First-principles data

We ran r2SCAN meta-GGA on a neutral Pd vacancy (next to 9 Pd and 3 Pt) in PtPd2 (P-3m1) (24-atom cell) and found that its average displacement of first-nearest-neighbor atoms away from the defect site is -0.030 Å and its maximum host-atom displacement Δr_max is 0.066 Å.

When a neutral aluminum antisite on the iron site (Al_Fe) (next to 4 Al and 4 Fe) in D03-ordered Fe3Al (calculated in a cell of 32 atoms) is calculated with DFT (PBEsol), the average displacement of first-nearest-neighbor atoms away from the defect site is 0.066 Å and the maximum host-atom displacement Δr_max is 0.092 Å.

We ran r2SCAN meta-GGA on a neutral carbon antisite on the nitrogen site (C_N) (site 3 of 3) in Ta3CN2 (Pmm2, No. 25) (calculated in a cell of 24 atoms) and found that its average displacement of first-nearest-neighbor atoms away from the defect site is -0.001 Å and its maximum host-atom displacement Δr_max is 0.028 Å.

We ran DFT (PBE) on a neutral nickel antisite on the manganese site (Ni_Mn) in Cu3Au-type MnNi3 (calculated in a cell of 32 atoms) and found that its average displacement of first-nearest-neighbor atoms away from the defect site is -0.025 Å and its maximum host-atom displacement Δr_max is 0.025 Å.